DFT results

compound & case & theory & remark & lowest stable charge [e] \\
\hline
rutile SnO$_{2}$ & yttrium incorporated on the tin sublattice & DD-RSH-CAM & a lower state may be missing; a further charge may be stable; this method missed its lab check & -1 \\